Simulation summary

According to HSE06, cubic Co2MgZr [Fm-3m, no. 225] has a density of states within about 0.2 eV of the Fermi energy of 0.080 states/eV per atom.
At the PBEsol level, tetragonal CdSc2Zr [P4/mmm, no. 123] ((001) plane strained biaxially by +2.25%) shows a density of states within about 0.2 eV of the Fermi energy of 1.008 states/eV per atom, a Fermi velocity averaged over the Fermi surface of 2.410 10⁵ m/s and an avg. in-plane stress (+ = tension) of 1.665 GPa.
According to r2SCAN, PdCd [Pm-3m] has a crystal density of 10.71 g/cm^3, an average nearest-neighbor distance of 2.804 angstrom, a lattice constant a of 3.237 angstrom and an average nearest-neighbor distance at the 8-coordinate Cd site of 2.804 angstrom.
According to r2SCAN+rVV10, tetragonal Pt5Rh [P4/mmm, no. 123] has a density of states within about 0.2 eV of the Fermi energy of 1.748 states/eV per atom.
At the SOGGA11 level, Ni2In-type MnNiSi shows a calculated energy gap of 0.00 eV.
At the MACE-MPA-0 (machine-learned potential) level, MnRh5 [Cmmm] shows an incompressibility of 236 GPa.
According to r2SCAN, BiFe2F9 [P321] (remark: not the ground state) has a crystal density of 4.914 g/cm^3, an average nearest-neighbor distance of 1.963 angstrom, a lattice constant a of 5.102 angstrom, a c-axis lattice parameter of 7.371 angstrom and an average nearest-neighbor distance at the 6-coordinate Fe site of 1.938 angstrom.
At the r2SCAN+rVV10 level, tetragonal AuMgPdTa [P4mm, no. 99] (remark: doubtful: it includes the strain energy of another functional's geometry) shows a formation energy of -0.36 eV per atom.
According to r2SCAN, orthorhombic Ba2Pb4PdPt [Amm2, no. 38] (cell parameters taken from Ba2PtPdSn4) has a density of states within about 0.2 eV of the Fermi energy of 0.385 states/eV per atom.
At the MS2 level, beta-O7Si2Y2 (remark: doubtful: it includes the strain energy of another functional's geometry) shows a formation energy of -3.41 eV per atom.
At the r2SCAN level, tetragonal CuPd2Ta [P4/mmm, no. 123] shows a density of states within about 0.2 eV of the Fermi energy of 0.548 states/eV per atom and a Fermi velocity averaged over the Fermi surface of 4.837 10⁵ m/s.
According to PET-OMat-S (machine-learned potential), tetragonal CuPt8 [I4/mmm, no. 139] (cell parameters taken from Rh8Cu) has an incompressibility of 372 GPa.
According to MACE-MPA-0 (machine-learned potential), tetragonal Ge3Hg4Sr [P4/mmm, no. 123] has an elastic stiffness c44 of 7.78 GPa and a ν_H of 0.425.
At the PBEsol level, cubic CoRhTaZn [F-43m, no. 216] ((110) plane strained biaxially by +1.2%) shows a density of states within about 0.2 eV of the Fermi energy of 0.731 states/eV per atom, a Fermi velocity averaged over the Fermi surface of 2.614 10⁵ m/s, a spin polarization P close to the Fermi level of 20.56 %, a maximum spin magnetic moment on a single atom of 0.508 μB, an E_MCA (positive: easy axis, negative: easy plane) of -0.007 meV/atom and a K_MCA (> 0 for an easy axis) of -0.086 MJ/m³.
At the revPBE0 level, monoclinic Au4Ga4Se7Te [Pm, no. 6] shows a calculated energy gap of 2.46 eV.
At the r2SCAN+SOC level, tetragonal Hg2PoTe [P4/mmm, no. 123] (+1% strain applied along the [110] axis) shows a calculated energy gap of 0.00 eV.